Q: What does DFT-PBEsol give for diffusion of the N self-interstitial along the (10-12) twin boundary in WC-type TaN (remark: not checked against measurements)?
A: The E_seg relative to the same defect in bulk TaN (negative = bound) is -5.37 eV.